RPBE ΔSCF on r2SCAN+rVV10 geometries predicts that a surface W atom (bonded to 10 W, and to C of the adsorbate; level with the adsorbate-free surface's top heavy atom) beside intact adsorbed EtCOOH on bare W(110) (coverage 0.88 per nm²) (remark: its lab check passed, but had no case like this) has an E$_B$(W 4f7/2) (E$_F$ = 0, calibrated to one experimental line) of 31.12 eV and a W 4f7/2 core-level shift with respect to the substrate line of -0.27 eV.